Task: estimate the r²SCAN result for Ca3Mg5Si8O24 (#1).
Answer: gap slope with pressure 60.4 meV/GPa, computed gap slope with log volume -6.20 eV and hydrostatic bulk modulus 103 GPa

Task: estimate the r²SCAN result for LiAlSe2 (Pna21).
Answer: gap slope with pressure 95.5 meV/GPa, computed gap slope with log volume -3.80 eV, computed least direct gap slope with log volume -3.80 eV and hydrostatic bulk modulus 39.8 GPa

Q: What does r2SCAN+rVV10 give for Na2SrCl4 (#63)?
A: The gap slope with pressure is -22.2 meV/GPa, the computed gap slope with log volume is 0.63 eV and the hydrostatic bulk modulus is 28.6 GPa.

Task: estimate the r2SCAN+rVV10 result for C6H3CsN2O6 (#2).
Answer: gap slope with pressure -111 meV/GPa, computed gap slope with log volume 1.95 eV, computed least direct gap slope with log volume 1.68 eV and hydrostatic bulk modulus 17.6 GPa